First-principles data

* zinc-blende SiGe in #216, Cu_i center, an ordered alloy, charge 0, spin 1/2, about Td symmetry, nucleus: Ge with 4 Si at 2.40 to 2.43 Å and 1 Cu at 2.80 Å, 2.8 Å from the atom with the most spin, mean of 6 alike: r²SCAN on HSE06 geometries (remark: probably depends on the cell's size; the isotropic part lacks core polarization) isotropic ⁷³Ge hyperfine constant -12.2 MHz, anisotropic ⁷³Ge hyperfine coupling constant b (A∥ = a + 2b) -0.11 MHz